With HSE06, we obtain for the (100) Ba4BiI5 surface (Immm, orthorhombic) (5.2 Å film) an electron affinity (EA) of 2.00 eV.

Calculations on CaAg2Zn2 (I4/mmm, tetragonal) with HSE06 yield a computed band gap Eg of 0.00 eV.

Calculations on the (100) MgNiP surface (P4/nmm, tetragonal) (9.4 Å film) with r2SCAN yield an average nearest-neighbor distance of 2.362 Å, a film thickness (nucleus to nucleus) of 7.712 Å and a separation of the closest pair of atoms of 2.201 Å.

Calculations on the point defect Hf(Ta) (site 3 of 3) in Ta3WO6 (R3, rhombohedral) (1 in 12) with r2SCAN (remark: doubtful: the cells may differ in a second way, such as a distortion that only some of them made, so their differences needn't come from the stated change) yield a mean density of states in a window of roughly ±0.4 eV centred on EF of 0.315 states/eV per atom.

Calculations on NbMnRu2 (C2/m, monoclinic) with HSE06 yield a mean density of states in a window of roughly ±0.4 eV centred on EF of 0.377 states/eV per atom, a spin polarisation of the electronic states near the Fermi level of 56.63 % and a largest single-site spin moment (m_max) of 4.067 μB.

Calculations on the point defect Vac(Sb)[0] in double perovskite Ba2LuSbO6 (40-atom cell) with HISS yield a computed largest eigenvalue gap in the neighborhood of the Fermi level of 2.549 eV, a computed highest occupied to lowest unoccupied eigenvalue gap of 0.000 eV, a total magnetic moment per cell of 5 μB and a largest single-site spin moment (m_max) of 0.755 μB.

With r2SCAN+rVV10, we obtain for Mo3ReS4Se4 (Imm2, orthorhombic) a unit cell dimension a of 3.221 Å, a b-axis length of 25.52 Å and a unit cell dimension c of 5.628 Å.

Calculations on Hf2Pt2AlSb (I-42d, tetragonal) with r2SCAN+D3(BJ) yield a V/N of 20.2 Å³ per atom.

Calculations on the (010) Pd6Ag5Bi surface (Cmmm, orthorhombic) (6.2 Å film) with r2SCAN+rVV10 yield a computed band gap Eg of 0.00 eV.

With r2SCAN, we obtain for Ni3Sn2In (Cmcm, orthorhombic) a mean density of states in a window of roughly ±0.4 eV centred on EF of 0.486 states/eV per atom.

With LDA, we obtain for the point defect Cl(S)[0] in a sheet of AlSCl (36-atom cell) (remark: doubtful) a WF of 4.23 eV.

With SevenNet-l3i5 (machine-learned potential), we obtain for Rh substituting for Nb in Ca2Nb2O7 (Fd-3m) (1 in 8) a substitution energy E_sub of 7.54 eV.